Simulation summary

| crystal | symmetry | case | functional | remark | result |
|---|---|---|---|---|---|
| Pd$_2$Ge | I4/mmm | - | DFT (LDA) | - | density of states within about 0.2 eV of the Fermi energy 0.290 states/eV per atom; Fermi velocity averaged over the Fermi surface 9.275 10⁵ m/s; relative total energy (P$\bar{6}$2m phase taken as zero) 108.8 meV/atom |
| LaZnPN | R3m | - | BLYP | - | density of states within about 0.2 eV of the Fermi energy 1.075 states/eV per atom; Fermi velocity averaged over the Fermi surface 2.038 10⁵ m/s |
| MnIrCoSi | F$\bar{4}$3m | at 12 GPa | HISS | - | density of states within about 0.2 eV of the Fermi energy 0.161 states/eV per atom; spin polarization near the Fermi level 75.53 %; maximum local spin moment 3.805 μB |
| HfPd | P4/nmm | - | HISS | - | density of states within about 0.2 eV of the Fermi energy 0.480 states/eV per atom |
| NdTeSe$_2$O | P4/nmm | - | PBEsol+SOC | - | density of states within about 0.2 eV of the Fermi energy 1.161 states/eV per atom; maximum local spin moment 2.786 μB; max. abs. orbital moment on a single atom 2.176 μB |
| V$_2$Ir$_3$Ga | P4/mmm | - | LAK | - | density of states within about 0.2 eV of the Fermi energy 0.786 states/eV per atom |
| Mn$_3$FeAl$_4$ | P4/mmm | - | HSE03 | doubtful: it relaxed to a cell whose proportions differ from the given one's by over 8% | density of states within about 0.2 eV of the Fermi energy 0.346 states/eV per atom; spin polarization near the Fermi level -44.14 %; G$_H$ 42.34 GPa; Young's modulus (Voigt–Reuss–Hill average) 110.3 GPa; single-crystal elastic constant C11 121.4 GPa; single-crystal elastic constant C12 86.48 GPa |
| SrRuP | P4/nmm | - | LDA+SOC | - | density of states within about 0.2 eV of the Fermi energy 0.554 states/eV per atom |